Q: What does HISS+SOC give for tetragonal MgAg2Zn intermetallic (space group P4/mmm)?
A: The calculated band gap is 0.00 eV.